crystal & case & theory & E$_{def}$,surf [eV] & E(adsorbate in adsorbed geometry) − E(relaxed free adsorbate) [eV] & adsorbate-surface interaction energy relative to the deformed fragments [eV] & non-local van der Waals contribution to the adsorption energy [eV] & change in vibrational zero-point energy (ZPE) due to adsorption [eV] & ω$_{max}$ of the adsorbate (harmonic) [cm-1] \\
\hline
MoCl5 adsorbed on α-cristobalite SiO2(101) with 4.9 single silanols per nm² & coverage 0.61 per nm², intact & r²SCAN+rVV10 & 0.26 & 0.44 & -1.68 & -0.43 & 0.02 & 411 \\